DFT results

* FeCoSn2Si2 (space group C2): WC (remark: doubtful: it includes the strain energy of another functional's geometry) E_mix (ref. FeCoSn₄ and FeCoSi₄, both I422) 141.0 meV atom⁻¹